{"formula": "lithium calcium borate", "sg": "P-1, No. 2", "xc": "DFT-PBEsol", "computed band-gap energy [eV]": 4.71}
{"formula": "ZnNi2Cu3", "sg": "P6/mmm, No. 191", "case": "same cell size and shape as MgNi2Cu3", "xc": "WC", "near-Fermi-level density of states (DOS, window half-width ≈ 0.2 eV) [states/eV per atom]": 0.526, "maximum atom-resolved spin moment [μ_B]": 0.000}
{"formula": "copper scandium oxide", "sg": "C2/m, No. 12", "experiment": "CuScO2 (phase not stated): band gap = 3.5 eV", "xc": "DFT-PBEsol", "remark": "doubtful: it relaxed to a cell whose proportions differ from the given one's by over 8%", "computed band-gap energy [eV]": 2.21}
{"formula": "Ca2RuZn6", "sg": "P-3m1, No. 164", "xc": "DFT-r2SCAN", "bulk resistivity at room temperature [uOhm cm]": 38.1}